First-principles data

r2SCAN+D4 run on Sb8 Te3 in #166 finished: ΔH_f = -0.1 eV/atom
r2SCAN+rVV10 run on S1 Sb1 in #14, (021)-oriented surface finished: surface formation energy = 0.2 J m-2
the study of a defect in DD-RSH-CAM (with r2SCAN's lattice and size correction) run on M'-YTaO4 in P2/c, Zr on Ta's site finished: donor ionisation energy E_C − E_D calculated with DD-RSH-CAM = 5.11 eV, defect acceptor level above the VBM (DD-RSH-CAM) = 1.96 eV, depth of the deepest CTL from the closest band edge (DD-RSH-CAM functional) = 1.96 eV
r2SCAN+rVV10 run on Al1 Au3 Sc4 in #166, (11-20)-oriented surface finished: electron work function = 3.9 eV